DFT results

Q: What does HSE06 on r2SCAN geometries give for 4H-SiC (P63mc) with a substitutional Cd concentration of 1.3×10²¹/cm³ (2.78% of C lattice sites) (r2SCAN cell dimensions of the dopant-free crystal, periodic neutral dopants, h site 4-fold coordinated by Si, local point group 3m, spin-orbit effects excluded) (remark: not checked against measurements; another form is close in energy, and other methods may prefer it)?
A: The theoretical mean energy of the second-lowest majority-spin impurity band in the gap (above the valence band edge) is 2.09 eV, the theoretical bottom of the second-lowest majority-spin impurity band in the gap (above the valence band edge) is 1.79 eV, the theoretical top of the second-lowest majority-spin impurity band in the gap (above the valence band edge) is 2.90 eV, the filling of the second-lowest majority-spin impurity band in the gap is 75 %, the share on Cd of the second-lowest majority-spin impurity band in the gap is 27 % and the share on Cd's neighbors of the second-lowest majority-spin impurity band in the gap is 29 %.

Q: What does HSE06 on r2SCAN geometries give for an O atom (bonded to 1 In and 2 Ga; 3.97 Å from the defect) at interstitial H (charge +1; as a hydroxyl; nearest metals Ga at 2.4 Å, Ga at 2.6 Å, Ga at 2.9 Å, Ga at 2.9 Å and In at 3.1 Å) in amorphous oxide of In and Ga in the atomic ratio 1:5 (remark: such values missed their lab check; a learned potential made the glass; includes a lasting rearrangement of the glass)?
A: The quadrupole coupling C_Q of ¹⁷O is 5.60 MHz.

Task: estimate the PBEsol (partly with r2SCAN force constants) + T-matrix and Boltzmann transport result for a Ta_Al center in AlN (q = +1, S = 1/2, n_def = 1 × 10²⁰ cm⁻³, no scattering by free electrons or holes) (remark: the same calculation in r2SCAN missed its lab check on dopants that give free carriers; the defect's scattering is probably a little low; leaves out scattering by the defect's spin or reorientation; from a small supercell, whose images affect the defect strongly; the force constants are rough; sensitive to a small gap between the defect's levels).
Answer: lattice thermal conductivity at 300 K (perpendicular to c) 92.6 W/(m K) and lattice thermal conductivity at 300 K (along c) 98.5 W/(m K)

Q: What does PBEsol ΔSCF on HSE06 geometries give for a Ga atom (bonded to 3 N at 1.96 to 2.00 Å; 1.9 Å from the defect's centre; 3.5 Å into the Al0.25Ga0.75N from the interface at the N face (000-1) of GaN) at an N vacancy (charge 0; spin moment 1 μB; 4.1 Å into the Al0.25Ga0.75N from the interface at the N face (000-1) of GaN) in a stack of Al0.25Ga0.75N grown pseudomorphically on GaN(0001) (remark: atoms' shifts narrowly missed their lab check; one small model of the interface; the alloy is an ordered stand-in; the mean of any spin-split line; includes this model's interface dipole)?
A: The core-level Ga 2p binding-energy shift (relative to the mean line inside the GaN without the defect) is -0.22 eV.

Task: estimate the DFT-PBEsol result for chemical (antisite) disorder in cubic RuAl (Pm-3m, No. 221) (degree of long-range order 0.00 on a scale from 0 (random) to 1 (ordered), ferromagnetic initial guess) (remark: a cell changed shape, which a film might not allow; it may no longer have this structure; relaxed without spin).
Answer: root-mean-square displacement of the atoms from their lattice sites 0.41 Å and largest principal strain against the perfect crystal at equal volume (in any cell, uncertain by up to 2 points) 10.6 %

Task: estimate the r2SCAN+rVV10 result for Hf0.5Zr0.5O2 (polar orthorhombic Pca2₁) doped with Ba on 3.12% of the cation sublattice and charge-balanced by vacancies on 1.56% of O sites (polar-phase (111) in-plane lattice, ε∥ = -1%, this phase in its lowest-energy epitaxial orientation, single quasirandom Zr16Hf15BaO63 supercell).
Answer: effective coordination number of O 3.3 and mean bond length of O 2.130 Å

Task: estimate the DFT-PBEsol result for the band of the Si-O stretch of OH bonded to Si (mixed with the motion of the slab's own bonds; the 3rd highest in wavenumber of 3 such; one mode per cell) at the reacting site after the step O-H* + HfCl4 → O-HfCl3* + HCl on SiO2 (amorphous, surface OH: 4.1 nm⁻²) (1.5 nm² surface cell) (remark: one small patch, and a learned potential made the glass; the product may have lower forms).
Answer: mean length of the stretching bonds 1.633 Å

Q: What does r2SCAN+rVV10//rev-vdW-DF2 give for acetylacetonate release SiCl3OC(CH3)(CHC(CH3)(O))* → acac* + SiCl3* on mixed Co/Si-terminated CoSi2(110) (acac: acetylacetonate) (remark: the same calculation in rev-vdW-DF2 missed its lab check; a lower, chelated state may have been missed; only an estimate, as no saddle converged)?
A: The activation barrier from the adsorbed reactant is 0.53 eV.

Q: What does hybrid DFT (HSE06) give for an O vacancy (charge +1; the missing O was bonded to 3 Ga; nearest metals Ga at 1.8 Å, Ga at 1.9 Å, Ga at 2.2 Å, Ga at 3.4 Å and Ga at 3.5 Å) in amorphous-phase Ga2O3 (remark: not checked against measurements; a learned potential made the glass)?
A: The energy relative to the mean of the two neighbouring charge states (positive if this form is never stable) is 1.51 eV.

Q: What does optB88-vdW//rev-vdW-DF2 give for SiH4* dissociation to SiH3* and H* on the Mo(110) surface at a Cp precoverage of 2.3 nm⁻² (supercell area of 1.75 nm²) (remark: the same calculation in rev-vdW-DF2 missed its lab check on clean surfaces' barriers)?
A: The reverse activation barrier from the separately adsorbed products is 0.46 eV and the energy of the transition state relative to the gas-phase reactant is -2.31 eV.

Q: What does hybrid DFT (HSE06) give for N on O's site near the interface of amorphous Al2O3 on amorphous InGaZn4O7 (2.3 Å into the amorphous Al2O3 from interface 1, at a site bonded to 4 Al) (remark: one site in one model)?
A: The net spin moment (charge state +4) is 1 μB, the length of the N atom's shortest bond, to O (charge state +4) is 1.301 Å, the intrinsic atomic orbital (IAO) charge of the N atom (charge state +4) is 0.15 e and the largest Hirshfeld spin of one atom, on N (charge state +4) is 0.54 μB.

Q: What does HSE06 on r2SCAN geometries give for an O atom (bonded to 1 In and 3 Zn; 3.15 Å from the defect) at an O vacancy holding two H (charge +2; as one H on metal and a hydroxyl; the missing O was bonded to 2 In and 1 Zn; nearest metals Zn at 1.9 Å, In at 2.0 Å, In at 2.0 Å, In at 3.2 Å and Zn at 3.9 Å) in amorphous oxide of In and Zn in the atomic ratio 1:2 (remark: such values missed their lab check; a learned potential made the glass)?
A: The quadrupole coupling C_Q of ¹⁷O is 3.38 MHz.

Q: What does DD-r2SCAN give for a N_O center in HfZrO4 (Pc, No. 7) (on the O sublattice with 2 Hf and 1 Zr neighbours, average bond length 2.11 Å, total magnetization 0 μB for q = +1 and 1 μB for q = 0) (remark: a lower electronic state was found; one charge is never the lowest (negative U); one vibration describes it poorly; from an extrapolated curve; such values missed their lab check)?
A: The Huang Rhys factor (charge 0, from the geometry of charge +1) is 120.

Task: estimate the r2SCAN+rVV10 with HSE06 band edges + a hydrogenic model with r2SCAN's band mass result for a Cu_i center in rocksalt PbSe (Fm-3m, No. 225) (best-case growth conditions for incorporation, μ_Cu = 0 eV with the elemental standard state as zero) (remark: a lower state may be missing; not checked against measurements).
Answer: formation energy with Fermi level at valence band top (charge 0) 1.23 eV

Q: What does hybrid DFT (HSE06) give for a vanadium dopant on an Al site in tetragonal Al2SbAs (P-4m2, No. 115) (chemically ordered alloy, elemental reservoirs (Δμi = 0 for all species)) (remark: a hybrid suits this metal reservoir poorly; not checked against measurements)?
A: The formation energy with Fermi level in mid gap is 0.61 eV, the most stable charge with Fermi level in mid gap is 0.00 e, the formation energy with Fermi level at valence band top (charge 0) is 0.61 eV and the formation energy with Fermi level at valence band top (charge -1) is 1.59 eV.

Q: What does r2SCAN on HSE06 geometries give for a nearest-neighbor Al_Y–O_i pair in cubic Y2O3 (charge +1, spin 1/2, on the Y site with 6 O at a mean 2.28 Å, about C1 symmetry, nucleus: O with 1 O at 1.44 Å and 3 Y at 2.24 to 2.37 Å, 3.42 Å from the atom with the most spin) (remark: this charge is never the stable one; in a test radical the isotropic part was over 25% off the all-electron value)?
A: The isotropic ¹⁷O hyperfine coupling a is -6.51 MHz and the axial ¹⁷O hyperfine coupling b (A∥ = a + 2b) is -11.8 MHz.

Q: What does HISS give for V_Si near the Si4O5N2/Si(001) interface (0.6 Å on the Si side of interface 2, site with 2 O and 2 Si bonded neighbours) (remark: one site in one model; one charge is only metastable; includes a wider rearrangement of the stack; its rebonding leaves an atom further out short of a bond; the same calculation in HSE06 missed its lab check)?
A: The transition level above valence band of Si (+2/0) is -0.09 eV.

Q: What does HSE06 (relaxed in HSE06) give for a substitutional fluorine impurity (F_O) in amorphous In-Ga-Zn-O of composition In:Ga:Zn = 1:1:4 (site-averaged) (remark: a learned potential made the glass; not checked against measurements; the sites that gave a value needn't be typical)?
A: The Fermi level, counted upwards from the conduction band minimum, at which the ion takes two electrons and parts into a neutral O vacancy and a distant ion (charge +1) is 0.51 eV.

Q: What does r2SCAN+rVV10 give for zinc-blende-type AlN alloyed with Ca and Sn at cation fractions of 16.7% and 16.7%, respectively (zero stress, one Al32Ca8Sn8N48 special quasirandom structure (SQS)) (remark: the same calculation in HSE06 missed its lab check)?
A: The theoretical band gap (counting any defect levels) is 1.54 eV.

Q: What does r2SCAN+rVV10//rev-vdW-DF2 give for the reaction Rh(cod)(Cp)* → Rh(Cp)* + cod* on Rh(111) precovered with 1.3 (Cp) per nm² (1.57 nm² cell, cod: 1,5-cyclooctadiene) (remark: the same calculation in rev-vdW-DF2 missed its lab check on clean surfaces' barriers; the energy of spin polarization is rev-vdW-DF2's; DFT didn't follow the whole path; the slab's lower magnetic state isn't used)?
A: The activation barrier from the adsorbed reactant is 1.75 eV and the energy of the transition state relative to the gas-phase reactant is 0.19 eV.

Q: What does PBEsol on rescaled r2SCAN geometries give for a free-standing 0.66 nm thick (112) film of NbP (I41md) (6 atomic layers, unlike faces with the top one Nb-terminated, with 3.4 Cl atoms/nm² adsorbed in an ordered layer on the top face) (remark: functionals differ widely on its moments)?
A: The density of states at the Fermi level (per atom of the conductor) is 0.788 states/(eV atom).

Task: estimate the r2SCAN+rVV10 result for the reaction Sc* + 3 F* + iPrOH(g) → Sc vacancy + ScF2(OiPr)(g) + HF(g) at a top Sc atom (originally bonded to 5 F) on fivefold-coordinated site on ScF3(100) (1.62 nm² supercell) (remark: this method missed its lab check on which materials etch; includes a rearrangement of the surface; the vacancy's form may be peculiar to r2SCAN+rVV10).
Answer: overall reaction energy per atom removed 5.91 eV

Task: estimate the DD-PBE0 on HSE06 geometries result for Tc on Ti's site in tetragonal SrTiO3 (I4/mcm) (charge +1, spin 1, about C1 symmetry, nucleus: O with 1 Tc at 1.89 Å, 1 Ti at 2.09 Å and 2 Sr at 2.70 to 2.72 Å, 1.89 Å from the atom with the most spin, mean of 2 alike) (remark: some of the distortion may be the host's own).
Answer: isotropic ¹⁷O hyperfine coupling a -1.05 MHz, axial ¹⁷O hyperfine coupling b (A∥ = a + 2b) -7.75 MHz, quadrupole coupling eQVzz/h of ¹⁷O 2.46 MHz and net spin on the atom (in its Voronoi cell) 0.074 electrons

Q: What does ωB97X-D3(BJ) give for the transition state of the gas-phase ligand exchange RhCl3 + GeH4 → RhHCl2 + GeH3Cl (singlet path, step 1 of 2)?
A: The magnitude of the imaginary frequency is 115 cm-1, the Rh-Ge distance (additional bond between the two reactants) is 2.69 Å, the Rh-Ge Mayer bond order (additional bond between the two reactants) is 0.37 and the total Hirshfeld charge on the first reactant's atoms is -0.15 e.

Q: What does RPBE on r2SCAN geometries give for an Na atom occupying an Mo site in amorphous MoN (site-averaged) (remark: not checked against measurements; a learned potential made the glass; some hops end in hardly any well; only 1 site gave a value; sites were chosen for an easy hop of the host's atom)?
A: The activation energy of the vacancy hop relative to Mo's own (barrier difference less binding) is -2.07 eV.

Task: estimate the transition-state theory on r2SCAN+rVV10 result for an isolated Al atom adsorbed at the B-type ledge of Ir(111) (triangular microfacet geometry) (remark: this method missed its lab check on barriers; the program warned about an electronic state).
Answer: rate per path of hopping along the step's foot (25 °C) 3.4e+07 s⁻¹, rate per path of hopping along the step's foot (100 °C) 3.3e+08 s⁻¹, rate per path of hopping along the step's foot (250 °C) 4.4e+09 s⁻¹ and rate per path of hopping along the step's foot (400 °C) 1.8e+10 s⁻¹

Task: estimate the rev-vdW-DF2 result for the band of the symmetric Pt-O stretch of O bonded to three Pt (mixed with the Pt-O stretch of O bonded to Pt and Ru; one mode per cell) at the reacting site after the step RuO4 → RuO3* + O* on uncovered (111) face of platinum (1.1 nm² surface cell) (remark: such values missed their lab check in r2SCAN+rVV10; the product may have lower forms).
Answer: harmonic wavenumber 450 cm-1

Task: estimate the DFT-PBEsol result for HfO2 (polar orthorhombic Pca2₁) doped with Ca on 6.25% of the cation sublattice and charge-balanced by vacancies on 3.12% of O sites (polar-phase (111) in-plane lattice, ε∥ = +2%, this phase in its lowest-energy epitaxial orientation, single quasirandom Hf30Ca2O62 supercell) (remark: not checked against measurements).
Answer: energy relative to the polar Pca21 film 0.0 meV per formula unit

Q: What does DD-PBE0 on HSE06 geometries give for a nearest-neighbor P_Si–V_Hf pair in hafnon (HfSiO4) (charge 0, spin 1/2, about C1 symmetry, nucleus: O with 1 Si at 1.63 Å and 2 Hf at 2.10 to 2.33 Å, 2.76 Å from the atom with the most spin) (remark: this charge is never the stable one)?
A: The isotropic ¹⁷O hyperfine coupling a is -6.36 MHz, the axial ¹⁷O hyperfine coupling b (A∥ = a + 2b) is -5.27 MHz and the net spin on the atom (in its Voronoi cell) is 0.027 electrons.

Task: estimate the r2SCAN on HSE06 geometries result for a Mo_Ti center in rutile (TiO2) (charge +1, spin 1/2, about Cs symmetry, nucleus: Ti with 6 O at 1.93 to 2.01 Å, 3.61 Å from the atom with the most spin, mean of 2 alike) (remark: its structure isn't quite that of the measured centre).
Answer: net spin on the atom (in its Voronoi cell) 0.016 electrons

Q: What does PBE0-D3(BJ) on r2SCAN+rVV10 geometries give for the reaction In-O + HCl → In-Cl + H-O of one molecule with one In-O bond in vitreous In2O3 (one typical site with d(In–O) = 2.24 Å, CN(attacked In) = 6 O, CN(leaving O) = 4 In, ∠In–O–In = 90°, 110° and 167° to this bond) (remark: the same calculation in r2SCAN+rVV10 missed its lab check on reaction energies; a learned potential made the glass; other bonds change too; the search is unsure in glasses with a metal; the molecule falls apart with no barrier; includes a lasting rearrangement of the glass)?
A: The reaction energy (from the free gas and the empty glass, negative if favourable) is 0.83 eV.

Task: estimate the optB88-vdW on rev-vdW-DF2 geometries result for an ordered monolayer of the alkene C6H12 (C-H* + R-CH=CH2 → C-CH2CH2R*, R = butyl) on H-terminated (111) face of diamond, one H on every top C atom (remark: not checked against measurements; a small difference, which magnifies errors).
Answer: reaction energy per added molecule (on going from 3.65 to 4.56 per nm², negative if favourable) -1.0 eV and reaction energy per added molecule (on going from 4.56 to 5.21 per nm², negative if favourable) -0.6 eV